Computed values

[PBEsol] Ti2HfC2 (P63/mmc): length of lattice vector a = 3.135 angstrom, lattice parameter c = 15.45 angstrom, mass per unit volume = 7.536 g/cm3, mean NN distance = 2.123 angstrom
[PBEsol] MnPt7Si2 (I4/mmm), -1% uniaxial strain along [001]: length of lattice vector a = 3.943 angstrom, lattice parameter c = 19.26 angstrom, mass per unit volume = 16.38 g/cm3, mean NN distance = 2.498 angstrom, shortest center-to-vertex distance in the Mn coordination polyhedron = 2.771 angstrom, d_max from Mn to its first coordination shell = 2.788 angstrom